First-principles data

SrMg2InGe in I4mm, calcium substituting for magnesium, 1 in every 10 substituted / DFT (PBEsol) / density of states within about 0.4 eV of the Fermi energy 0.346 states/eV per atom
strontium hafnium oxide (SrHfO3) in R-3, neutral oxygen vacancy defect, relative to the pure elements, supercell of 30 atoms / WC (remark: doubtful: it includes the strain energy of another functional's geometry) / formation energy 6.7 eV
TaNbC2 in R3m, (11-20) facet, thickness t = 9.3 Å / N12 (remark: doubtful: it includes the strain energy of another functional's geometry) / surface formation energy 3.5 J m⁻²
Zr2TiGa2 in C2/m, hafnium substituting for titanium, 1 in every 7 substituted / DFT (r2SCAN) / density of states within about 0.4 eV of the Fermi energy 0.855 states/eV per atom
Ni2CuIn2 in P-3m1 / DFT (PBEsol) (remark: without LO-TO splitting) / highest phonon wavenumber at q = 0 (without LO–TO splitting) 229 1/cm
Al2NP in Pmc2_1, oxygen substituting for nitrogen, 1 in every 16 substituted / DFT (LDA) (remark: doubtful: it includes the strain energy of another functional's geometry) / substitutional energy -1.1 eV
lithium hexafluorostannate (Li2SnF6) in P4_2/mnm, (001) facet, thickness t = 13.8 Å / hybrid DFT (HSE06) / computed E_gap 7.8 eV
HfZr6N7 in C2/m / r2SCAN+D3(BJ)-ATM+SOC / density of states within about 0.4 eV of the Fermi energy 0.304 states/eV per atom
strontium trisulfide (SrS3) in Aea2, (100) facet, thickness t = 6.7 Å / optB88-vdW / electron affinity χ 4.0 eV
RhCo5Ni in Cm / DFT (r2SCAN) / magnetic moment 1.5 μ_B/atom
UMnO4 in Imma / M06-SX / computed occupied-unoccupied gap 1.806 eV / largest on-site spin moment 4.522 μB
Pd2Al, thin (001)-oriented layer, ≈15-Å-thick layer / DFT (r2SCAN) (remark: doubtful) / density of states within about 0.2 eV of the Fermi energy 0.339 states/eV per atom
CeMo2CSi2 in P4/mmm, neutral Si vacancy, 24-atom cell / DFT (PBEsol) / density of states within about 0.4 eV of the Fermi energy 1.164 states/eV per atom
gamma-brass Ag9In4, neutral silver self-interstitial, Ag-rich case, periodic cell with 52 atoms / DFT (PBEsol) (remark: doubtful) / formation energy 1.4 eV
Ni2Al9 in P2_1/c, mercury substituting for aluminum (site 5 of 5), 1 in every 36 substituted / rev-vdW-DF2 (remark: doubtful: it includes the strain energy of another functional's geometry) / substitutional energy 0.8 eV
MgZnSeTe in R3m, bromine substituting for selenium, 1 in every 16 substituted / hybrid DFT (HSE06) / computed widest DOS gap near the Fermi level EF 2.344 eV / computed occupied-unoccupied gap 0.000 eV